DFT results

YSnGeSi6O (#166), temperature: 300; Boltzmann equation in PET-MAD, on a structure that the potential relaxed and DFT didn't; relative coherence contribution to the lattice thermal conductivity at room temperature (BTE, machine-learned potential) 2.57 %; relative contribution of four-phonon processes to the scattering of heat-carrying modes at room temperature, from the Boltzmann transport equation with a machine-learned potential 7.1 %; Λ at κ_cum/κL = 0.5 (MLP-based phonon BTE, 300 K) 49.4 nm; MLIP lattice thermal conductivity in the a direction at room temperature from the phonon BTE 24.94 W/(m K); lattice contribution to the thermal conductivity along b at room temperature (Boltzmann transport, ML interatomic potential) 24.94 W/(m K); MLIP-based BTE lattice thermal conductivity along c at room temperature 5.36 W/(m K)
Cu3TaTe3S (#160), temperature: 300; Boltzmann equation in PET-MAD, on a structure that the potential relaxed and DFT didn't; relative coherence contribution to the lattice thermal conductivity at room temperature (BTE, machine-learned potential) 0.95 %; relative contribution of four-phonon processes to the scattering of heat-carrying modes at room temperature, from the Boltzmann transport equation with a machine-learned potential 11.8 %; Λ at κ_cum/κL = 0.5 (MLP-based phonon BTE, 300 K) 117.2 nm; MLIP lattice thermal conductivity in the a direction at room temperature from the phonon BTE 5.00 W/(m K); lattice contribution to the thermal conductivity along b at room temperature (Boltzmann transport, ML interatomic potential) 5.00 W/(m K); MLIP-based BTE lattice thermal conductivity along c at room temperature 5.06 W/(m K)
HfGeO4 (#141), temperature: 300; Boltzmann equation in PET-MAD, on a structure that the potential relaxed and DFT didn't; relative coherence contribution to the lattice thermal conductivity at room temperature (BTE, machine-learned potential) 2.29 %; relative contribution of four-phonon processes to the scattering of heat-carrying modes at room temperature, from the Boltzmann transport equation with a machine-learned potential 3.8 %; Λ at κ_cum/κL = 0.5 (MLP-based phonon BTE, 300 K) 52.6 nm; MLIP lattice thermal conductivity in the a direction at room temperature from the phonon BTE 12.60 W/(m K); lattice contribution to the thermal conductivity along b at room temperature (Boltzmann transport, ML interatomic potential) 12.60 W/(m K); MLIP-based BTE lattice thermal conductivity along c at room temperature 16.57 W/(m K)
Mg2BN2Cl (#187), temperature: 300; Boltzmann equation in PET-MAD, on a structure that the potential relaxed and DFT didn't; relative coherence contribution to the lattice thermal conductivity at room temperature (BTE, machine-learned potential) 1.86 %; relative contribution of four-phonon processes to the scattering of heat-carrying modes at room temperature, from the Boltzmann transport equation with a machine-learned potential 20.1 %; Λ at κ_cum/κL = 0.5 (MLP-based phonon BTE, 300 K) 12.9 nm; MLIP lattice thermal conductivity in the a direction at room temperature from the phonon BTE 13.21 W/(m K); lattice contribution to the thermal conductivity along b at room temperature (Boltzmann transport, ML interatomic potential) 13.21 W/(m K); MLIP-based BTE lattice thermal conductivity along c at room temperature 7.04 W/(m K)